- non-crystalline InGaZnO4, Ga atom (bonded to 4 O; 2.93 Å from the defect) at interstitial H (charge +1; as a hydroxyl; nearest metals Ga at 2.4 Å, Zn at 2.5 Å, Zn at 2.7 Å, Zn at 2.8 Å and Ga at 2.9 Å): r2SCAN (remark: such values missed their lab check; a learned potential made the glass; includes a lasting rearrangement of the glass; the sign means little, as η is near 1) ⁷¹Ga NMR quadrupolar coupling parameter C_Q -11.3 MHz, quadrupolar asymmetry 0.97
- amorphous In-Ga-Zn oxide (In:Ga:Zn = 3:1:1), Ga atom (bonded to 5 O; to 4 O without the defect; 3.65 Å from the defect) at an O vacancy (charge +2; the missing O was bonded to 1 In and 2 Ga; nearest metals Ga at 2.0 Å, In at 2.1 Å, Ga at 2.3 Å, Zn at 2.7 Å and In at 3.4 Å): r2SCAN (remark: such values missed their lab check; a learned potential made the glass) ⁷¹Ga NMR quadrupolar coupling parameter C_Q 16.8 MHz, quadrupolar asymmetry 0.58
- non-crystalline In–Ga–Zn oxide with [In]:[Ga]:[Zn] = 4:2:3, Ga atom (neighbours O at 1.80, 1.83 and 1.94 Å; H at 1.58 Å; nearest metal Zn at 2.93 Å; 1.58 Å from the defect) at an O vacancy holding two H (charge +2; as one H on metal and a hydroxyl; the missing O was bonded to 1 In, 1 Ga and 2 Zn; nearest metals Ga at 1.8 Å, Zn at 2.1 Å, In at 2.5 Å, Zn at 2.9 Å and Zn at 3.5 Å): r2SCAN (remark: such values missed their lab check; a learned potential made the glass) ⁷¹Ga NMR quadrupolar coupling parameter C_Q 24.7 MHz, quadrupolar asymmetry 0.33
- non-crystalline Ga2O3, Ga atom (bonded to 5 O; 3.79 Å from the defect) at an O vacancy (charge +2; the missing O was bonded to 3 Ga; nearest metals Ga at 2.2 Å, Ga at 2.4 Å, Ga at 2.7 Å, Ga at 3.4 Å and Ga at 3.5 Å): HSE06 on r²SCAN geometries (remark: such values missed their lab check; a learned potential made the glass) ⁷¹Ga NMR quadrupolar coupling parameter C_Q 18.9 MHz
- amorphous In-Ga-Zn oxide (In:Ga:Zn = 1:1:2), Ga atom (bonded to 4 O; 3.25 Å from the defect) at an O vacancy holding one H (charge +1; as H on metal; the missing O was bonded to 1 In, 1 Ga and 1 Zn; nearest metals Ga at 1.6 Å, In at 2.1 Å, Zn at 2.4 Å, Zn at 3.2 Å and Zn at 3.3 Å): LAK on r²SCAN geometries (remark: such values missed their lab check; a learned potential made the glass) ⁷¹Ga NMR quadrupolar coupling parameter C_Q -18.2 MHz
- amorphous In-Ga oxide (In:Ga = 1:5), Ga atom (bonded to 4 O at 1.82 to 1.85 Å) (the lower in coupling of 2 such), defect-free, quenched sample 2: HSE06 on r²SCAN geometries (remark: such values missed their lab check; a learned potential made the glass) ⁷¹Ga NMR quadrupolar coupling parameter C_Q -9.9 MHz
- amorphous Ga-Zn oxide (Ga:Zn = 5:1), Ga atom (bonded to 4 O; 3.47 Å from the defect) at an O vacancy holding one H (charge -1; as H on metal; the missing O was bonded to 3 Ga; nearest metals Ga at 1.5 Å, Ga at 1.7 Å, Ga at 1.9 Å, Ga at 3.3 Å and Ga at 3.5 Å): r2SCAN (remark: such values missed their lab check; a learned potential made the glass; metals trap two of the electrons, and in HSE06 such forms are almost never as stable as charge +1) ⁷¹Ga NMR quadrupolar coupling parameter C_Q -18.5 MHz, quadrupolar asymmetry 0.32